Simulation summary

Compound & Space group & System & Functional & Remark & Formation energy from the elements [eV atom⁻¹] \\
\hline
Ta2PdS6 & C2/m & - & WC & doubtful: it includes the strain energy of another functional's geometry & -0.95 \\
La2Ni4Si3Ge & Amm2 & - & GGA-PBEsol & - & -0.81 \\
WAu7 & Im-3m & - & r²SCAN & - & 0.43 \\
AlGaZnO4 & Imma & - & GGA-PBEsol & - & -2.31 \\
MgZnSnO4 & Pmc21 & - & r²SCAN & doubtful: it includes the strain energy of another functional's geometry & -2.06 \\
In6As5Sb & P3m1 & - & PBE+D3(BJ) & doubtful: it includes the strain energy of another functional's geometry & -0.14 \\
SrSnMoO6 & P312 & - & GGA-PBE & doubtful: it includes the strain energy of another functional's geometry & -2.14 \\
Hf2ZrS5Te & Cm & atomically thin sheet, layer number N = 1 & DFT-LDA & doubtful: it includes the strain energy of another functional's geometry & -1.57 \\
Hf2Ga & I4/mcm & - & r²SCAN & - & -0.47 \\
Pd3Ni3Ge2Si & Pm & - & r²SCAN & doubtful: it includes the strain energy of another functional's geometry & -0.44 \\
Hg4ZnCdTe6 & C2 & - & WC & doubtful: it includes the strain energy of another functional's geometry & -0.15 \\
Ti4NbAl2C3 & R3m & - & PET-MAD-S 1.6 (machine-learned potential) & - & -0.85 \\